Computed values

Crystal  Space group  Case  Theory  Remark  Result
SrMg2Pd  Cmcm  r2SCAN structure, axes a < c < b  r2SCAN+SOC  -  mean Fermi velocity vF 6.45 ×10⁵ m/s
gas-phase reaction TaFCl4 → TaCl4 + F  -  -  PBE0-D3(BJ)  -  initial-state Ta-F bond length for the ligand that is lost 1.870 Å; total Wiberg-Mayer bond order to the leaving ligand 0.81; relaxed force constant of the cleaved bond, before cleavage 427 N/m; net Bader charge on the leaving group in the reactant -0.65 e; electronic dissociation energy to unrelaxed fragments 582 kJ mol⁻¹
a-InGaZnO4 (cooling rate 270 K/ps)  -  Ga atom (bonded to 4 O; 3.78 Å from the defect) at an O vacancy (charge 0; the missing O was bonded to 1 In, 1 Ga and 2 Zn; nearest metals Ga at 1.5 Å, In at 1.9 Å, Zn at 2.2 Å, Zn at 2.5 Å and In at 3.5 Å)  LAK on r2SCAN geometries  such values missed their lab check; a learned potential made the glass; the sign means little, as η is near 1  ⁷¹Ga quadrupolar coupling constant C_Q -15.4 MHz
one Ca atom on free-standing monolayer h-BN with a 21.8° tilt boundary of pentagons and heptagons, with B-B bonds  -  -  HSE06+rVV10 on r2SCAN+rVV10 geometries  the same calculation in r2SCAN+rVV10 missed its lab check  binding energy at the global-minimum site with respect to the free atom, positive if bound 0.46 eV; ETS − E_free atom for penetration through the sheet 4.96 eV; most favorable site energy, adatom on the perfect sheet as reference -0.24 eV; ΔETS for passing through the sheet (ref. adatom on pristine sheet) 5.18 eV
ZnO (zinc oxide)  P63mc  In replacing Zn at the I1 fault, (0001) plane,, defect charge of +1  HSE06 on r2SCAN geometries  not checked against measurements  dopant segregation energy at the site closest to the fault plane, taken from the side of the polar fault with the lower dopant energy, negative values meaning segregation is favored 0.009 eV; dopant segregation energy at the most favorable site near the fault, taken from the side of the polar fault with the lower dopant energy, negative values meaning segregation is favored -0.006 eV
single gas-phase pair of neutral Br and Cs atoms  -  lowest-lying state found, rV(r)/(Z_1Z_2) in atomic units  scalar-relativistic r2SCAN  not checked against measurements  screening function at r = 1.3 Å 0.00383; screening function at r = 1.4 Å 0.00289; screening function at r = 1.5 Å 0.00217; screening function at r = 1.6 Å 0.00163; screening function at r = 1.8 Å 0.000860; screening function at r = 2 Å 0.000357
reaction Ir(chd)* + O* → Ir* + cyclo[CH(O)CHCH2CH2CHCH]* on Ir(211)  -  chd: 1,3-cyclohexadiene  harmonic transition-state theory on r2SCAN+rVV10//rev-vdW-DF2  the same calculation in rev-vdW-DF2 missed its lab check on barriers; the barrier may be far too high, as the path may not begin at the reactant's lowest pose  log₁₀(k1/s⁻¹), forward step, per site with θ = 1 for each adsorbed reactant, T = 200 °C -27.7; log₁₀(k1/s⁻¹), forward step, per site with θ = 1 for each adsorbed reactant, T = 300 °C -20.5; log₁₀(k1/s⁻¹), forward step, per site with θ = 1 for each adsorbed reactant, T = 400 °C -15.4; log10 of the reverse rate coefficient in s⁻¹ per surface site at 300 °C, for unit coverages of the reacting species -6.0
dissociation of adsorbed Ni(CH2CHCH) into adsorbed Ni and adsorbed CH2CHCH on the mixed Al/Ni-terminated NiAl(110) surface  -  -  r2SCAN+rVV10//rev-vdW-DF2  the same calculation in rev-vdW-DF2 missed its lab check  activation energy (Ea) relative to the adsorbed reactant state 1.04 eV
clean Cu(111) surface  -  surface Cu atom (bonded to 9 Cu, and to I of the adsorbate; level with the adsorbate-free surface's top heavy atom; one of 6 alike) beside intact adsorbed ZrI4, surface coverage 1.14 nm⁻²  r2SCAN ΔSCF on r2SCAN+rVV10 geometries  its lab check passed, but had no case like this  Cu 2p3/2 XPS peak position on a Fermi-referenced binding-energy scale calibrated with one measured line 932.70 eV; XPS chemical shift of Cu 2p3/2 from the substrate component -0.10 eV; initial-state component of the Cu 2p3/2 binding energy shift with respect to the substrate line -0.25 eV; screening component of the substrate-referenced copper 2p3/2 binding-energy shift 0.15 eV
gaseous Zr(MeCp)2Me  -  name: methylbis(methylcyclopentadienyl)zirconium  ωB97M-V//ωB97X-D3(BJ)  -  zirconium 4d content of the orbital vacated by vertical electron removal 75 %; carbon 2p content of the orbital vacated by vertical electron removal 12 %; zirconium 5s content of the orbital vacated by vertical electron removal 10 %; r_rms (ionized orbital, vertical ionization) 1.7 Å
TiBr4* on Si-terminated TiSi(210) (cell axes b < c < a)  -  -  rev-vdW-DF2  this method missed its lab check on binding energies  harmonic ΔG_ads at 200 °C, 10 Pa -1.16 eV; harmonic ΔG_ads at 300 °C, 10 Pa -0.88 eV; harmonic ΔG_ads at 400 °C, 10 Pa -0.62 eV
one Pb atom on a substrate-free 1H-NbS2 single layer with an isolated S vacancy in the upper atomic plane of S  -  adsorption minimum, atom coming from beneath the sheet  rev-vdW-DF2  the same calculation in r2SCAN+rVV10 missed its lab check  height above the mid-plane of the sheet -2.64 Å